Crystal; Symmetry; Functional; Remark; Hole mass (harmonic mean over directions) [m_e]
Al5BN5P; Cm, monoclinic; r²SCAN; doubtful; 0.361